[r2SCAN meta-GGA] MgHf2In3 in Cmmm, Al substituting for Mg, 1 in 6: density of states within about 0.4 eV of the Fermi energy = 0.362 states/eV per atom
[HSE06 hybrid DFT] Ba2Sn3O8 in C2/m: calculated smallest direct gap = 4.441 eV